Simulation summary

PdPt15Zn4 [No. 123] by DFT (r2SCAN) => unscreened Drude plasma frequency ħω_p 5.04 eV, smallest eigenvalue of the unscreened plasma frequency tensor 4.62 eV, −ε′/ε″ (633 nm) 0.64, α_s (opaque sample) 28 %, VLT (10 nm film) 20 %, bandwidth of hyperbolic dispersion 0.00 eV
CoRuP [No. 129] by DFT (r2SCAN) => unscreened Drude plasma frequency ħω_p 2.52 eV, smallest eigenvalue of the unscreened plasma frequency tensor 2.43 eV, α_s (opaque sample) 46 %, VLT (10 nm film) 15 %, bandwidth of hyperbolic dispersion 0.00 eV, mean interband ε″ (800–2500 nm) 22
BaSc2Sb2O [No. 123] by r2SCAN+rVV10 => unscreened Drude plasma frequency ħω_p 1.89 eV, smallest eigenvalue of the unscreened plasma frequency tensor 1.47 eV, lowest-energy plasmon 12.03 eV, α_s (opaque sample) 64 %, VLT (10 nm film) 42 %, bandwidth of hyperbolic dispersion 0.00 eV
Ti3AlO [No. 221] by DFT (r2SCAN) => unscreened Drude plasma frequency ħω_p 3.38 eV, lowest-energy plasmon 8.66 eV, α_s (opaque sample) 45 %, VLT (10 nm film) 17 %, mean interband ε″ (800–2500 nm) 29
Ti6MoRu5 [No. 71] by DFT (r2SCAN) => unscreened Drude plasma frequency ħω_p 5.12 eV, smallest eigenvalue of the unscreened plasma frequency tensor 4.98 eV, lowest-energy plasmon 10.93 eV, α_s (opaque sample) 41 %, VLT (10 nm film) 9 %, bandwidth of hyperbolic dispersion 0.00 eV
Sc2Rh5GaB2 [No. 127] by DFT (r2SCAN) => unscreened Drude plasma frequency ħω_p 2.57 eV, smallest eigenvalue of the unscreened plasma frequency tensor 2.11 eV, lowest-energy plasmon 13.64 eV, α_s (opaque sample) 48 %, VLT (10 nm film) 24 %, bandwidth of hyperbolic dispersion 0.00 eV
Sc2MgSn2 [P4/mbm] by DFT (r2SCAN) => unscreened Drude plasma frequency ħω_p 2.72 eV, smallest eigenvalue of the unscreened plasma frequency tensor 2.59 eV, lowest-energy plasmon 13.99 eV, α_s (opaque sample) 49 %, VLT (10 nm film) 29 %, bandwidth of hyperbolic dispersion 0.00 eV
RhIrPdPt [No. 160] by DFT (r2SCAN) => unscreened Drude plasma frequency ħω_p 6.51 eV, smallest eigenvalue of the unscreened plasma frequency tensor 5.31 eV, −ε′/ε″ (633 nm) 0.79, α_s (opaque sample) 21 %, VLT (10 nm film) 13 %, bandwidth of hyperbolic dispersion 0.00 eV
Sr2Pt3Zn5 [No. 72] by DFT (r2SCAN) => unscreened Drude plasma frequency ħω_p 3.41 eV, smallest eigenvalue of the unscreened plasma frequency tensor 3.16 eV, lowest-energy plasmon 11.32 eV, −ε′/ε″ (633 nm) 0.58, α_s (opaque sample) 35 %, VLT (10 nm film) 31 %
ZrAlGe [No. 63] by DFT (r2SCAN) => unscreened Drude plasma frequency ħω_p 4.73 eV, smallest eigenvalue of the unscreened plasma frequency tensor 4.24 eV, lowest-energy plasmon 17.21 eV, α_s (opaque sample) 45 %, VLT (10 nm film) 18 %, bandwidth of hyperbolic dispersion 0.00 eV
La3Pt4Zn4 [Immm] by DFT (r2SCAN) => unscreened Drude plasma frequency ħω_p 3.64 eV, smallest eigenvalue of the unscreened plasma frequency tensor 2.74 eV, lowest-energy plasmon 13.02 eV, −ε′/ε″ (633 nm) 0.21, α_s (opaque sample) 41 %, VLT (10 nm film) 31 %
Sr2Zn2Ga [No. 15] by DFT (r2SCAN) => unscreened Drude plasma frequency ħω_p 2.79 eV, smallest eigenvalue of the unscreened plasma frequency tensor 2.18 eV, lowest-energy plasmon 10.66 eV, −ε′/ε″ (633 nm) 0.62, α_s (opaque sample) 37 %, VLT (10 nm film) 33 %
ScMg8Pt6 [No. 148] by DFT (r2SCAN) => unscreened Drude plasma frequency ħω_p 4.20 eV, −ε′/ε″ (633 nm) 0.34, α_s (opaque sample) 36 %, VLT (10 nm film) 31 %, bandwidth of hyperbolic dispersion 0.00 eV, mean interband ε″ (800–2500 nm) 37
Sc2NiAl [No. 25] by DFT (r2SCAN) => unscreened Drude plasma frequency ħω_p 3.57 eV, smallest eigenvalue of the unscreened plasma frequency tensor 2.20 eV, lowest-energy plasmon 13.94 eV, α_s (opaque sample) 46 %, VLT (10 nm film) 26 %, bandwidth of hyperbolic dispersion 0.00 eV
LaPt5Ga2 [No. 71] by DFT (r2SCAN) => unscreened Drude plasma frequency ħω_p 4.14 eV, smallest eigenvalue of the unscreened plasma frequency tensor 3.15 eV, lowest-energy plasmon 13.26 eV, α_s (opaque sample) 41 %, VLT (10 nm film) 18 %, bandwidth of hyperbolic dispersion 0.00 eV
Ba2NiSi3 [No. 189] by DFT (r2SCAN) => unscreened Drude plasma frequency ħω_p 2.71 eV, smallest eigenvalue of the unscreened plasma frequency tensor 1.36 eV, lowest-energy plasmon 11.99 eV, α_s (opaque sample) 58 %, VLT (10 nm film) 43 %, bandwidth of hyperbolic dispersion 0.00 eV
Pd6Ag2BAs [No. 148] by DFT (r2SCAN) => unscreened Drude plasma frequency ħω_p 3.23 eV, smallest eigenvalue of the unscreened plasma frequency tensor 3.04 eV, α_s (opaque sample) 44 %, VLT (10 nm film) 23 %, bandwidth of hyperbolic dispersion 0.00 eV, mean interband ε″ (800–2500 nm) 32
Cr2NiRu [No. 123] by DFT (r2SCAN) => unscreened Drude plasma frequency ħω_p 5.78 eV, smallest eigenvalue of the unscreened plasma frequency tensor 5.54 eV, lowest-energy plasmon 11.69 eV, α_s (opaque sample) 33 %, VLT (10 nm film) 11 %, bandwidth of hyperbolic dispersion 0.00 eV
Ta2Mo [No. 123] by DFT (r2SCAN) => unscreened Drude plasma frequency ħω_p 6.77 eV, smallest eigenvalue of the unscreened plasma frequency tensor 5.07 eV, lowest-energy plasmon 14.63 eV, −ε′/ε″ (633 nm) 0.15, α_s (opaque sample) 35 %, VLT (10 nm film) 25 %
C15 Laves phase BaRh2 by DFT (r2SCAN) => unscreened Drude plasma frequency ħω_p 3.97 eV, lowest-energy plasmon 8.86 eV, −ε′/ε″ (633 nm) 0.16, α_s (opaque sample) 40 %, VLT (10 nm film) 27 %, mean interband ε″ (800–2500 nm) 42
TiNb12Al3 [No. 47] by DFT (r2SCAN) => unscreened Drude plasma frequency ħω_p 3.00 eV, lowest-energy plasmon 19.22 eV, −ε′/ε″ (633 nm) 0.19, α_s (opaque sample) 34 %, VLT (10 nm film) 17 %, bandwidth of hyperbolic dispersion 0.00 eV
La2ScZn3 [No. 194] by DFT (r2SCAN) => unscreened Drude plasma frequency ħω_p 3.05 eV, smallest eigenvalue of the unscreened plasma frequency tensor 2.46 eV, lowest-energy plasmon 4.49 eV, width of the transparent window on the high-energy side of the plasmon 0.00 eV, −ε′/ε″ (633 nm) 0.50, α_s (opaque sample) 32 %
MnRh3Ge2 [No. 194] by DFT (r2SCAN) => unscreened Drude plasma frequency ħω_p 4.86 eV, smallest eigenvalue of the unscreened plasma frequency tensor 3.19 eV, lowest-energy plasmon 20.81 eV, −ε′/ε″ (633 nm) 0.11, α_s (opaque sample) 42 %, VLT (10 nm film) 27 %
CaMg2Ru [Cmcm] by DFT (r2SCAN) => unscreened Drude plasma frequency ħω_p 3.70 eV, smallest eigenvalue of the unscreened plasma frequency tensor 3.31 eV, lowest-energy plasmon 6.50 eV, −ε′/ε″ (633 nm) 0.16, α_s (opaque sample) 39 %, VLT (10 nm film) 26 %